DFT results

We ran DFT-r2SCAN on cleavage fracture on (100) planes in zirconium disilicide [Cmcm, No. 63] (C49-type (c < a < b setting), cleavage splitting one atomic layer between both surfaces, terminations of 1 Zr + 1 Si and 1 Zr + 3 Si per surface cell) (remark: not checked against measurements; r2SCAN probably overstates the clean faces' magnetism) and found that its Griffith work of fracture after relaxation in a 1×1 in-plane cell (both fracture surfaces together) is 3.72 J/m^2.
We ran RPBE on rescaled r2SCAN geometries on cleavage fracture on a (100) plane decorated with Se_Cu substitutional defects in copper [Fm3̄m, No. 225] (selenium sheet concentration 3.92/nm², equivalent to 1 in every 4 primitive planar cells, neutral supercell, split at an interlayer distance of 1.79 Å) (remark: not checked against measurements) and found that its relaxed cleavage energy (sum over both faces) is 1.615 J/m^2.